Compound & Symmetry & Functional & Remark & Mean electron mass [electron masses] \\
\hline
monoclinic Co$_{2}$P$_{2}$SeS & P2$_{1}$ & HLE16 & doubtful & 3.45 \\
triclinic Rb$_{2}$Sb$_{2}$SSe$_{3}$ & P1 & r²SCAN+D3(BJ) & - & 0.53 \\
MgTl2SeSTe2 & P1 & r2SCAN meta-GGA & - & 0.14 \\
InGaAlSb2As & Cc & r2SCAN meta-GGA & - & 0.05 \\
monoclinic Ge$_{2}$BiInSe$_{5}$ & Cm & HSE06 hybrid DFT & - & 0.80 \\
In2ZnHfN4 & Pm & revTPSS & - & 0.13 \\
triclinic Na$_{2}$TlBiI$_{4}$Br$_{2}$ & P1 & r2SCAN meta-GGA & doubtful & 0.87 \\
cubic YPdP & F-43m & r2SCAN meta-GGA & doubtful & 0.52 \\
orthorhombic BaGeF$_{4}$ & Amm2 & EV93 & - & 0.68 \\
trigonal Cs$_{3}$H$_{2}$F & P-3m1 & TASK & - & 0.71 \\
TlAg2InCl6 & R-3 & DFT (PBEsol) & - & 0.54 \\
LiIrSe2 & P-3m1, no. 164 & GAM & - & 0.32 \\
cubic TiAuGa & F-43m & r2SCAN meta-GGA & - & 0.81 \\
orthorhombic CsKAgSb & Ama2 & DFT (PBEsol) & - & 0.63 \\
Ba2AuO2Cl & R-3m & LDA+U & - & 0.66 \\
monoclinic RbKNa$_{2}$MgZn$_{3}$P$_{4}$ & Cm & TASK & - & 0.30 \\
rhombohedral In$_{2}$GaAl$_{2}$P$_{5}$ & R3m & r2SCAN meta-GGA & - & 0.16 \\
BeZn3STe3 & R3m & PBEsol+U+SOC & - & 0.25 \\
orthorhombic Zn$_{2}$TiSe$_{2}$S$_{2}$ & Fmm2 & DFT (PBEsol) & - & 0.56 \\
HgMg3Se3Te & P3m1 & AM05 & - & 0.10 \\
monoclinic SrZnSeO$_{5}$ & C2/c & HISS & - & 0.40 \\
BaMgBiF & P4/nmm & DFT (PBEsol) & - & 0.33 \\
tetragonal NaCuC$_{2}$ & P4/mmm & SG4 & - & 0.34 \\
AgHg2AlSe3S & Cm & MS0 & - & 0.07 \\
rhombohedral CdSiBr$_{6}$ & R-3 & SG4 & - & 0.30 \\
tetragonal Pb$_{6}$MgSe$_{7}$ & I4/mmm & DFT (PBEsol) & - & 0.18 \\
cubic magnesium polonide (MgPo) & F-43m & r²SCAN+rVV10+SOC & - & 0.09 \\
AgAlSiSe4 & I-4 & TASK & doubtful & 1.18 \\
trigonal CsSbTeO$_{6}$ & P312 & r2SCAN meta-GGA & - & 0.51 \\
hexagonal KLuO$_{2}$ & P6$_{3}$/mmc & r2SCAN meta-GGA & - & 0.42 \\
trigonal Cd$_{4}$Zn$_{2}$Se$_{5}$Te & P3m1 & HISS+SOC & - & 0.13 \\
cubic LiAg$_{3}$TiS$_{4}$ & P-43m & MS-B86bl & - & 1.96 \\